Computed values

lithium manganese vanadium oxide (LiMnVO4) in #63, temperature: 300, grain: 50, mass of: Li, mass: 63.5 | Boltzmann equation in PET-OMat, on a structure that the potential relaxed and DFT didn't, with Li's mass set to 63.5 | relative coherence contribution to the lattice thermal conductivity at 300 K (BTE, machine-learned potential, mass of one element modified): 14.74 % | proportion of heat-carrying phonon scattering due to 4-phonon interactions at 300 K (Peierls-Boltzmann equation, machine-learning force field, one element assigned a different mass): 14.0 % | phonon mean free path at 50% cumulative lattice thermal conductivity at 300 K (BTE, machine-learning potential, one element's mass changed): 13.4 nm | lattice thermal conductivity along the a axis at 300 K from the Boltzmann transport equation using a machine learning interatomic potential, with the mass of one element altered: 2.05 W/mK | κ_ph,b (300 K, BTE with an ML potential, modified mass for one atomic species): 2.95 W/mK | phonon thermal conductivity in the c direction at 300 K from the Boltzmann transport equation using a machine-learned interatomic potential, with one element's mass altered: 3.23 W/mK
Na1 O6 Sc1 Si2 in #15, temperature: 300, mass of: Sc, mass: 91.2 | Boltzmann equation in PET-MAD, on a structure that the potential relaxed and DFT didn't, with Sc's mass set to 91.2 | relative coherence contribution to the lattice thermal conductivity at 300 K (BTE, machine-learned potential, mass of one element modified): 9.51 % | proportion of heat-carrying phonon scattering due to 4-phonon interactions at 300 K (Peierls-Boltzmann equation, machine-learning force field, one element assigned a different mass): 6.7 % | phonon mean free path at 50% cumulative lattice thermal conductivity at 300 K (BTE, machine-learning potential, one element's mass changed): 19.5 nm | lattice thermal conductivity along the a axis at 300 K from the Boltzmann transport equation using a machine learning interatomic potential, with the mass of one element altered: 4.11 W/mK | κ_ph,b (300 K, BTE with an ML potential, modified mass for one atomic species): 4.20 W/mK | phonon thermal conductivity in the c direction at 300 K from the Boltzmann transport equation using a machine-learned interatomic potential, with one element's mass altered: 6.88 W/mK
As2 Mg3 O8 in #14, temperature: 300, mass of: Mg, mass: 51.7 | Boltzmann equation in PET-MAD, on a structure that the potential relaxed and DFT didn't, with Mg's mass set to 51.7 | relative coherence contribution to the lattice thermal conductivity at 300 K (BTE, machine-learned potential, mass of one element modified): 6.57 % | proportion of heat-carrying phonon scattering due to 4-phonon interactions at 300 K (Peierls-Boltzmann equation, machine-learning force field, one element assigned a different mass): 4.7 % | phonon mean free path at 50% cumulative lattice thermal conductivity at 300 K (BTE, machine-learning potential, one element's mass changed): 26.2 nm | lattice thermal conductivity along the a axis at 300 K from the Boltzmann transport equation using a machine learning interatomic potential, with the mass of one element altered: 6.47 W/mK | κ_ph,b (300 K, BTE with an ML potential, modified mass for one atomic species): 4.35 W/mK | phonon thermal conductivity in the c direction at 300 K from the Boltzmann transport equation using a machine-learned interatomic potential, with one element's mass altered: 5.12 W/mK
magnesium titanium oxide (Mg2TiO4) in #227, temperature: 300, mass of: Mg, mass: 50.9 | Boltzmann equation in PET-MAD, on a structure that the potential relaxed and DFT didn't, with Mg's mass set to 50.9 | relative coherence contribution to the lattice thermal conductivity at 300 K (BTE, machine-learned potential, mass of one element modified): 2.90 % | proportion of heat-carrying phonon scattering due to 4-phonon interactions at 300 K (Peierls-Boltzmann equation, machine-learning force field, one element assigned a different mass): 3.2 % | phonon mean free path at 50% cumulative lattice thermal conductivity at 300 K (BTE, machine-learning potential, one element's mass changed): 84.0 nm | lattice thermal conductivity along the a axis at 300 K from the Boltzmann transport equation using a machine learning interatomic potential, with the mass of one element altered: 21.61 W/mK | κ_ph,b (300 K, BTE with an ML potential, modified mass for one atomic species): 21.61 W/mK | phonon thermal conductivity in the c direction at 300 K from the Boltzmann transport equation using a machine-learned interatomic potential, with one element's mass altered: 21.61 W/mK
calcium zinc tin selenide (CaZnSnSe4) in #40, temperature: 300, mass of: Ca, mass: 87.6 | Boltzmann equation in PET-MAD, on a structure that the potential relaxed and DFT didn't, with Ca's mass set to 87.6 | relative coherence contribution to the lattice thermal conductivity at 300 K (BTE, machine-learned potential, mass of one element modified): 17.06 % | proportion of heat-carrying phonon scattering due to 4-phonon interactions at 300 K (Peierls-Boltzmann equation, machine-learning force field, one element assigned a different mass): 12.1 % | phonon mean free path at 50% cumulative lattice thermal conductivity at 300 K (BTE, machine-learning potential, one element's mass changed): 12.2 nm | lattice thermal conductivity along the a axis at 300 K from the Boltzmann transport equation using a machine learning interatomic potential, with the mass of one element altered: 0.64 W/mK | κ_ph,b (300 K, BTE with an ML potential, modified mass for one atomic species): 0.77 W/mK | phonon thermal conductivity in the c direction at 300 K from the Boltzmann transport equation using a machine-learned interatomic potential, with one element's mass altered: 1.04 W/mK